First-principles data

| Crystal | System | Functional | Remark | Result |
|---|---|---|---|---|
| pristine Si(100) in the p(2×2) buckled-dimer reconstruction after an uptake of 1.7 HCl nm⁻² | recoil ejection of Cl from the surface, outermost Cl atom with 1 Cl-Si bond to the surface, recoil along the outward surface normal, 1.18 nm² cell, 0 K | HSE06 on r2SCAN geometries | the same calculation in r2SCAN missed its lab check on differences between elements' cohesive energies | rigid dissociation energy for loss of neutral Cl (no atoms relaxed) 4.13 eV |
| bare monoclinic HfO2(-111) | Cl atom (bonded to Hf of the surface) of the adsorbed product of the step HfCl3* → HfCl2* + Cl* (earlier: HfCl4 dissociates at its bond to Cl), coverage 0.76 per nm² | PBEsol ΔSCF on r2SCAN+rVV10 geometries | not checked against measurements; the product may have lower forms | Cl 2p3/2 binding energy shift relative to Cl bonded to Hf in gas-phase HfCl4 -3.31 eV |